We ran SCAN on YSc2AlN4 [C2/m] and found that its average electron effective mass is 0.32 m_0.
We ran HSE06 on Sn3Se2Te [P-3m1] (P3m1 starting geometry) (remark: doubtful: it includes the strain energy of another functional's geometry) and found that its energy relative to the P-3m1 phase is 0.01 meV atom⁻¹.
We ran r2SCAN on Cd2SiTe4 [I-42m] and found that its E_form is -0.36 eV per atom.
When Sr2InBi5 [Cmmm] (under +6.75% shear between [100] and [010]) is calculated with HISS (remark: doubtful: it relaxed to a cell whose proportions differ from the given one's by over 8%), the calculated Eg is 0.00 eV.
We ran PBEsol+D3(BJ) on GeH3BCl5NSi [P2_1/m] (pressure: 3 GPa) and found that its calculated Eg is 4.46 eV.
We ran LAK on a 2D sheet of GaB3N2P2 (remark: doubtful) and found that its electron affinity χ is 3.34 eV.
When Ag3GeF7 [R3m] is calculated with PBEsol, the threshold energy for strong absorption (10 per micrometer) is 2.970 eV, the reflectance at 589 nm is 11.40 %, the refractive index at a wavelength of 589 nm is 1.985, the Im(ñ) at 589 nm is 0.226, the refractive index at a wavelength of 193 nm is 1.812 and the Im(ñ) at 193 nm is 0.442.
When Ta2MoGe2Si4 [C2] (at 12 GPa) is calculated with r2SCAN, the a is 4.675 Å, the lattice constant b is 8.178 Å, the c-axis lattice parameter is 6.506 Å, the density ρ is 9.555 g/cm³, the avg. NN distance rNN is 2.525 Å and the minimum distance from Mo to its nearest neighbors is 2.526 Å.
When InLu5N6 [C2/m] (at the lattice parameters of LaLu5N6) is calculated with HSE06, the calculated Eg is 1.86 eV.
We ran PBEsol on Ni4Rh5Cu [P4/mmm] and found that its compression modulus is 254 GPa.
When TlZn2I5 [C2] (at the lattice parameters of CsZn2I5) is calculated with PBEsol, the calculated Eg is 2.96 eV.
When MgCdZnHgTe4 [Pmm2] is calculated with PET-MAD-S 1.6 (machine-learned potential), the V/N is 33.1 Å3/atom.